Q: What does DFT-r2SCAN give for an ordered alloy with Si on 1 of 8 Ga sites in gallium(III) arsenide (GaAs) (F$\bar{4}$3m) (Ga$_{7}$SiAs$_{8}$ (F$\bar{4}$3m), uncharged cell)?
A: The mean a-axis lattice parameter in terms of the host cell is 5.679 angstrom and the (V$_{alloy}$ − V$_{host}$) per Si atom is 1.7 Å3.

Q: What does DFT-r2SCAN give for an ordered alloy with Be on 1 of 8 Ga sites in gallium(III) nitride (GaN) (P6$_{3}$mc) (B4 parent lattice, cell formula Ga$_{7}$BeN$_{8}$, cell symmetry P3m1, total charge 0)?
A: The mean a-axis lattice parameter in terms of the host cell is 3.143 angstrom, the average lattice parameter c referred to the host unit cell is 5.124 angstrom and the (V$_{alloy}$ − V$_{host}$) per Be atom is -7.4 Å3.

Task: estimate the RPBE result for an ordered alloy with Te on 1 of 16 Si sites in silicon (Si) (Fd$\bar{3}$m) (Si$_{15}$Te (F$\bar{4}$3m), uncharged cell).
Answer: mean a-axis lattice parameter in terms of the host cell 5.562 angstrom

Q: What does RPBE give for an ordered alloy with Ca on 1 of 8 Al sites in aluminum nitride (AlN) (P6$_{3}$mc) (wurtzite structure, neutral Al7CaN8 cell of symmetry Cm)?
A: The mean a-axis lattice parameter in terms of the host cell is 3.227 angstrom, the mean lattice constant b (of the host's cell) is 3.212 Å, the average lattice parameter c referred to the host unit cell is 5.174 angstrom, the mean cell angle β (of the host's cell) is 90.62 degrees and the mean cell angle γ (of the host's cell) is 119.84 degrees.

Q: What does RPBE give for an ordered alloy with Pb on 1 of 16 Ge sites in germanium (Ge) (Fd$\bar{3}$m) (Ge$_{15}$Pb (F$\bar{4}$3m), uncharged cell)?
A: The mean a-axis lattice parameter in terms of the host cell is 5.908 angstrom.

Q: What does DFT-PBEsol give for an ordered alloy with C on 1 of 8 In sites in indium(III) phosphide (InP) (F$\bar{4}$3m) (In$_{7}$CP$_{8}$ (F$\bar{4}$3m), uncharged cell)?
A: The mean a-axis lattice parameter in terms of the host cell is 5.705 angstrom.